According to r2SCAN, Ti4TaB6 [Cmmm, #65] has a formation enthalpy of -0.92 eV atom⁻¹.
At the r2SCAN shifted to the HSE06 gap level, BaAgB3S6 [Cc, #9] shows a direct absorption onset at α = 1 μm⁻¹ of 3.43 eV, a computed optical absorption onset relative to E_g of 0.10 eV, a direct absorption onset at α = 10 μm⁻¹ of 3.63 eV, a direct-transition absorption coefficient α(589 nm) of 0.00 per μm and an ideal solar cell efficiency for a 0.5 μm thick absorber with direct absorption only of 1.5 %.
At the HSE06 level, C28H32B2N8O2S4U [P-1] shows a computed direct band gap of 2.74 eV, a computed E_g^SOC of 2.53 eV and a computed SOC-corrected minimum direct gap of 2.53 eV.
According to r2SCAN+U, BaNiP2O7 [P-1, #2] has an electron density-of-states effective mass of 23 mₑ, an effective DOS N_c (T = 300 K) of 2.7e+21 cm⁻³, an energy of the next same-spin conduction band above the lowest conduction band of 0.13 eV, a m_h of 42 mₑ, a m_h* (DOS) of 21 mₑ and a hole effective density of states (Nv) at 300 K of 2.4e+21 cm⁻³.
According to r2SCAN, Sc2Cu2Zn [Immm, #71] has a shear modulus of 31.0 GPa, an E of 84.0 GPa, a transverse contraction ratio of 0.36, a mass density of 5.62 g/cm³, a bulk modulus of 96.6 GPa and an elastic anisotropy index Aᵁ of 1.4.
According to r2SCAN, K2ZnPH [P21/m, #11] has an electron density-of-states effective mass of 0.88 mₑ, an effective DOS N_c (T = 300 K) of 2.1e+19 cm⁻³, an energy separation between the two lowest conduction bands of 0.00 eV, a m_h of 1.7 mₑ, a m_h* (DOS) of 7.0 mₑ and a hole effective density of states (Nv) at 300 K of 4.6e+20 cm⁻³.
According to r2SCAN, Pd8GaTe2 [C2/m, #12] has a number of electrons in occupied 4d states per Pd atom of 9.3, an E_F-referenced center of mass of the occupied Pd 4d partial DOS of -2.83 eV, a number of electrons in occupied 4s states per Ga atom of 1.2, an E_F-referenced center of mass of the occupied Ga 4s partial DOS of -7.16 eV, a number of electrons in occupied 4p states per Ga atom of 2.1 and an E_F-referenced center of mass of the occupied Ga 4p partial DOS of -3.61 eV.
At the r2SCAN with spin–orbit coupling level, Sb3AsSe6 [P21/m, #11] shows a SOC-corrected r2SCAN band gap of 0.13 eV.
According to r2SCAN+rVV10, NaAg2PuCl6 [R-3, #148] has a distance to the convex hull of 46 meV atom⁻¹, a crystal binding energy relative to isolated atoms of 3.56 eV atom⁻¹, a mass density of 4.49 g/cm³ and a SOC-corrected formation energy of -1.644 eV atom⁻¹.
At the r2SCAN+U level, TlBa2Cr2F11 [I4/mmm, #139] shows a magnitude of m_s(Cr) with SOC of 2.38 μ_B.
At the r2SCAN+U shifted to the HSE06 gap level, Pb2CoTeO6 [R-3, #148] shows a refractive index n (λ → ∞) of 2.28, a high-frequency dielectric constant ε_∞ of 5.20, a refractive index n (λ = 589 nm) of 2.36, a birefringence in the long-wavelength limit of 0.009, a birefringence at a wavelength of 589 nm of 0.012 and an Abbe value of 23.
According to r2SCAN+rVV10, BaSnAs2 [I4/mcm, #140] has a V/N of 28.1 Å^3/atom.
At the r2SCAN level, TiIrO4 [Cmmm] shows a bare Drude plasma energy of 3.01 eV, a minimum Drude plasma frequency over polarization directions of 2.86 eV, a lowest volume plasmon energy E_p of 1.28 eV, an interband absorption edge of 0.42 eV, a width of the transparency window above the plasmon of 0.00 eV and a solar absorptance of an opaque sample of 69 %.
According to r2SCAN, Ba2Pt2In [Immm, #71] (remark: metallic, and in good metals electrons carry most of the heat) has a bulk-to-shear modulus ratio of 2.77, a P-wave velocity V_P of 3.04 km s⁻¹, a transverse wave speed c_T of 1.50 km s⁻¹, an average speed of sound of 1.68 km s⁻¹, a θ_D of 166 K and a lower limit of lattice thermal conductivity of 0.37 W/(m·K).
According to r2SCAN, NiHfON [P21/m] has an elastic modulus c11 of 391 GPa, an elastic modulus c12 of 141 GPa, an elastic modulus c13 of 135 GPa, an elastic modulus c22 of 371 GPa, an elastic modulus c23 of 100 GPa and an elastic modulus c33 of 215 GPa.
According to r2SCAN+U, Na2BaCuV2O8 [C2/c, #15] has a net magnetic moment μ of 0.07 Bohr magnetons per atom.
At the r2SCAN level, Sc2Pt9Sb [P4/mmm, #123] shows a plasma energy of 2.72 eV, a v_F,rms of 3.06 ×10⁵ m/s, a figure of merit ρ_0λ of 22.2 ×10⁻¹⁶ Ω m², a plasma frequency along the direction where it is lowest of 2.50 eV, a largest principal value of ω_p of 2.83 eV and a ρλ along the most favorable axis of 21.1 ×10⁻¹⁶ Ω m².
According to r2SCAN, V4Mo2Ge3C3 [C2/c] has a plasma energy of 4.11 eV, a v_F,rms of 3.38 ×10⁵ m/s, a figure of merit ρ_0λ of 10.9 ×10⁻¹⁶ Ω m², a plasma frequency along the direction where it is lowest of 3.71 eV, a largest principal value of ω_p of 4.34 eV and a ρλ along the most favorable axis of 10.0 ×10⁻¹⁶ Ω m².
According to r2SCAN+rVV10, Sr2Ag4SnSb3 [P-4m2, #115] has a number of electrons in occupied 4d states per Ag atom of 9.8, an E_F-referenced center of mass of the occupied Ag 4d partial DOS of -5.05 eV, a number of electrons in occupied 5s states per Sn atom of 1.7, an E_F-referenced center of mass of the occupied Sn 5s partial DOS of -6.88 eV, a number of electrons in occupied 5p states per Sn atom of 3.0 and an E_F-referenced center of mass of the occupied Sn 5p partial DOS of -2.89 eV.
At the r2SCAN level, TlRhF4 [C2/c, #15] shows a V/N of 14.8 Å^3/atom.
At the r2SCAN+rVV10 shifted to the HSE06 gap level, half-Heusler CePdBi shows a refractive index n (λ → ∞) of 3.99, a high-frequency dielectric constant ε_∞ of 15.9, a refractive index n (λ = 589 nm) of 5.39, a direct absorption onset at α = 1 μm⁻¹ of 1.11 eV, a computed optical absorption onset relative to E_g of 0.59 eV and a direct absorption onset at α = 10 μm⁻¹ of 1.61 eV.
At the r2SCAN level, AuInSn [P-1, #2] shows a CIELAB lightness of 88, a colour parameter a* of 1, a CIELAB b* of 0.00 and a metric chroma C*_ab of 1.
According to r2SCAN, Rb3Ac(AsO4)2 [P-3m1, #164] has an electron density-of-states effective mass of 0.43 mₑ, an effective DOS N_c (T = 300 K) of 7.1e+18 cm⁻³, an energy separation between the two lowest conduction bands of 1.67 eV, a m_h of 6.3 mₑ, a m_h* (DOS) of 11 mₑ and a hole effective density of states (Nv) at 300 K of 9.3e+20 cm⁻³.
According to r2SCAN, La3FeC4 [C2/m, #12] has a plasma energy of 2.32 eV, a v_F,rms of 3.34 ×10⁵ m/s, a figure of merit ρ_0λ of 33.5 ×10⁻¹⁶ Ω m², a plasma frequency along the direction where it is lowest of 1.99 eV, a largest principal value of ω_p of 2.71 eV and a ρλ along the most favorable axis of 26.2 ×10⁻¹⁶ Ω m².